Calculated properties

Formula	Space group	System	Functional	Remark	Result
amorphous In-Zn oxide (In:Zn = 1:1)	-	O atom (bonded to 2 In and 2 Zn; 3.28 Å from the defect) at an O vacancy holding one H (charge -1; as H on metal; the missing O was bonded to 1 In and 3 Zn; nearest metals Zn at 1.8 Å, Zn at 2.1 Å, In at 2.2 Å, Zn at 2.4 Å and Zn at 3.3 Å)	LAK on r²SCAN geometries	such values missed their lab check; a learned potential made the glass; it may ionize in a larger cell; metals trap two of the electrons, and in HSE06 such forms are almost never as stable as charge +1	nuclear quadrupole coupling constant C_Q of ¹⁷O 1.31 MHz
methylated amorphous SiO₂ as a model for SiOCH, with 2.8 Si–CH₃ nm⁻² and 1.4 OH nm⁻²	-	reaction O-H* + MoOCl4 → O-MoOCl3* + HCl, 1.45 nm² periodic slab, gas held at 10 Pa	transition-state theory on optB88-vdW//r²SCAN+rVV10	r2SCAN+rVV10 missed its lab check on sticking probabilities; one patch of a glass that a learned potential made; the slab may have a lower form	log₁₀ of the net reaction rate per surface site (s⁻¹) at 150 °C, side reactions ignored 1.9; log₁₀ of the net reaction rate per surface site (s⁻¹) at 250 °C, side reactions ignored 1.3; log₁₀ of the net reaction rate per surface site (s⁻¹) at 350 °C, side reactions ignored 1.0; log₁₀ of the net reaction rate per surface site (s⁻¹) at 450 °C, side reactions ignored 0.8
IrAl with an amorphous structure	-	formed by rapid cooling of the melt	r²SCAN on PBEsol geometries	a learned potential made the glass	D(EF) 0.41 states/(eV atom); energy above the Pm-3m crystal 0.426 eV/atom
Si-terminated TiSi(210) slab with CH₃CH₂CH₂CH₃ adsorbed (bulk axes b < c < a)	-	-	optB88-vdW//rev-vdW-DF2	the same calculation in rev-vdW-DF2 missed its lab check on binding energies	ΔG_ads (harmonic approximation, 200 °C, 10 Pa) 0.60 eV; ΔG_ads (harmonic approximation, 300 °C, 10 Pa) 0.83 eV; ΔG_ads (harmonic approximation, 400 °C, 10 Pa) 1.06 eV
α-Al2O3	R-3c	F on O's site next to a vacancy of Al, charge -1, spin 1/2, about C1 symmetry, nucleus: Al with 6 O at 1.83 to 1.99 Å, 1.93 Å from the atom with the most spin	DD-PBE0 on HSE06 geometries	the isotropic part lacks core polarization	a_iso(²⁷Al) -24.1 MHz; ²⁷Al anisotropic hyperfine constant b (A∥ = a + 2b) 1.32 MHz
O impurity atom in an interstitial site of the asymmetric 33.6° Σ33 (2̄ 1̄3 5)/(3̄ 3̄ 2) GB in bcc Mo	-	site ranked 57 of 90 by stability with a machine-learned interatomic potential (1 = most stable), 0.72 solute atoms/nm²	LAK + Landauer transport	the same calculation in r2SCAN missed its lab check on pure metals' clean boundaries	excess specific resistance relative to the clean boundary 0.073 fΩ m²; ASR (area-specific resistance) 0.960 fΩ m²; 1 − T̄ for electrons incident from the (2̄ 1̄3 5) grain (T̄ = mean transmission probability) 53.2 %; 1 − T̄ for electrons incident from the (3̄ 3̄ 2) grain (T̄ = mean transmission probability) 52.7 %; areal Landauer conductance 0.5517 ×10¹⁵ S/m²
Si cluster model Si(SiH₃)(OH)₂-SiH₃ undergoing Si-Si oxidation by aqueous peroxyacetic acid	-	3 more waters included explicitly, 1 mol dm⁻³ etchant, oxidation proceeds stepwise	r²SCAN-D4/SMD//B3LYP-D4	this method missed its lab check	ΔG(separated reactants → reactant complex) at 25 °C 7.4 kJ/mol; Gibbs free energy of the first transition state (Si-O bond formation and 3 H transfers) relative to the separated reactants at 25 °C 56.8 kJ/mol; relative Gibbs energy of the intermediate adduct (25 °C, separated reactants taken as zero) 39.7 kJ/mol; Gibbs energy of the second transition state relative to the separated reactants (2 Si-O bonds form, Si-Si breaks and O-O breaks, 25 °C) 35.2 kJ/mol; Gibbs energy ΔG of the post-reactive complex relative to the reactants at infinite separation (25 °C) -524.0 kJ/mol
disordered RuO₂/Ru(0001) with 3.8 OH nm⁻², a stand-in for ruthenium's native oxide	-	reaction OH* + BuSH → SBu* + H2O (BuSH = butanethiol), 1.57 nm² surface unit cell	optB88-vdW//r²SCAN+rVV10	r2SCAN+rVV10 missed its lab check on barriers; its electronic state is in doubt; one patch of a glass that a learned potential made	Ea from the adsorbed state 0.92 eV; TS energy relative to separated reactants -0.73 eV
Si-terminated hexagonal MoSi₂(101̄1) with adsorbed MoBr₄	-	-	RPBE//rev-vdW-DF2	the same calculation in rev-vdW-DF2 missed its lab check on binding energies; the surface itself rearranges	ΔG_ads (harmonic approximation, 200 °C, 10 Pa) 0.20 eV; ΔG_ads (harmonic approximation, 300 °C, 10 Pa) 0.50 eV; ΔG_ads (harmonic approximation, 400 °C, 10 Pa) 0.80 eV
gas-phase ion-pair formation e⁻ + HfCl3(NEtMe) → HfCl3⁻ + NEtMe⁺ (rearranged) + e⁻	-	-	PBE0-D3(BJ)//ωB97X-D3(BJ)	not checked against measurements	thermochemical threshold at 0 K 8.19 eV
Si2N2O	Cmc21	O on N's site next to interstitial H, charge -1, spin 1/2, about C1 symmetry, nucleus: Si with 1 O at 1.76 Å, 3 N at 1.77 to 1.82 Å and 1 Si at 2.48 Å, with the most spin	DD-PBE0 on HSE06 geometries	this charge is never the stable one	atomic spin population (Voronoi partitioning) 0.311 electrons
dissociation of adsorbed CH₃I into CH₃* and I* on Si-terminated TaSi₂(101̄2)	-	-	harmonic transition-state theory on rev-vdW-DF2	this method missed its lab check on barriers	lg(k_fwd/s⁻¹) at 200 °C 6.9; lg(k_fwd/s⁻¹) at 300 °C 7.9; lg(k_fwd/s⁻¹) at 400 °C 8.7; log10 of the reaction probability per gas-surface collision at 300 °C -2.4